DFT results

Formula & Symmetry & System & Theory & Remark & Result & measured \\
\hline
C$_{2}$NbSi & - & (11$\bar{2}$0)-oriented film, ~8 Å thick, outermost Nb replaced by Ti & optB88-vdW & - & total DOS at the Fermi energy 0.443 states/eV per atom & - \\
rhombohedral ordered NiGe$_{0.25}$Si$_{0.75}$ & R3 & Sb$_\text{Ge}$ defect, 1 of 4 replaced & PBEsol & - & density of states N(E) averaged over approximately E$_{F}$ ± 0.4 eV 0.414 states/eV per atom & - \\
B31 rhodium germanide(001) & - & 9.7 Å thick film & PW91 & - & density of states N(E) averaged over approximately E$_{F}$ ± 0.2 eV 0.560 states/eV per atom & - \\
trigonal ordered TiS$_{1.5}$Te$_{0.5}$ & P3m1 & - & PBE+D3(BJ) & - & D$_{calc}$ 4.436 g/cm³; average nearest-neighbor distance 2.482 angstrom; a-axis length 3.364 angstrom; unit-cell edge length c 12.21 angstrom; S–neighbour distance averaged over the 3 closest atoms 2.422 angstrom & - \\
hexagonal cadmium telluride(11$\bar{2}$0) & - & 11.7 Å thick film & PBE0@PBE & - & electron affinity 3.44 eV & CdTe (F-43m): electron affinity 4.28 eV (p-type) \\
orthorhombic Ca$_{2}$MgPb$_{2}$Sr & Pmn2$_{1}$ & Ga$_\text{Pb}$ defect (7-fold site), 25% Ga doping & HSEsol & doubtful & total spin magnetic moment of the cell 0.167 μ_B; highest spin moment of any atom 0.091 μ_B & - \\
rhombohedral ordered In$_{0.6}$Al$_{0.4}$P(11$\bar{2}$0) & R3m & 6.1 Å thick film & PBE & - & E$_{vac}$ − E$_{VBM}$ 5.44 eV & - \\
orthorhombic ordered Ta$_{0.5}$Nb$_{0.5}$P & Imm2 & S$_\text{P}$ defect (next to 4 Nb and 2 Ta), biaxial ε$_{∥}$ = +0.5% on (010) ≡ {100}_tet, doping level 1/18 & PBEsol & doubtful: it includes the strain energy of another functional's geometry & substitutional energy -0.45 eV & - \\
vacancy-ordered double perovskite Cs2SnCl6 & Fm-3m & - & PBE & - & bulk modulus B 8 GPa & - \\
keatite (silica) & - & - & WC & doubtful: it includes the strain energy of another functional's geometry & formation energy per atom -2.76 eV per atom & SiO2 (cristobalite): formation enthalpy -909.5 kJ/mol (298 K) \\
hexagonal HfSe(11$\bar{2}$0) & P$\bar{6}$m2 & 7.0 Å thick film & LDA & - & E$_{vac}$ − E$_{F}$ 3.87 eV & - \\
orthorhombic HfO$_{4}$Sn & Cmmm & neutral Sn$_\text{Hf}$ defect, 24 atoms/cell & PBEsol & - & average outward movement of the atoms coordinating the defect site 0.005 angstrom; largest displacement of a host atom 0.011 angstrom & - \\